Compound; Case; Method; Remark; Strain imposed on the film's plane through the basal lattice constant (positive if tensile) [%]; Strain imposed on the film's plane through lattice constant c (positive if tensile) [%]
rutile TiO2 supercell (8 formula units) containing 1 oxygen vacancy and 1 Mg substituting for Ti; lowest-energy config. found, fully strained (110) epi film on MoO2, SG P1; DFT-LDA; "not checked against measurements; for one orientation of the dopants; the film keeps a shear from its dopants' order"; 5.46; -6.57
rutile TiO2 supercell (8 formula units) containing 1 oxygen vacancy and 2 Al substituting for Ti; lowest-energy config. found, fully strained (110) epi film on SnO2, SG P1; DFT (PBEsol); "not checked against measurements; the film keeps a shear from its dopants' order"; 4.86; 8.95
rutile TiO2 supercell (8 formula units) containing 1 oxygen vacancy and 2 Al substituting for Ti; lowest arrangement found, (110) film strained 50% of the way to the lattice of IrO2, space group Cm; DFT-LDA; "not checked against measurements; the film keeps a shear from its dopants' order"; -0.71; 3.63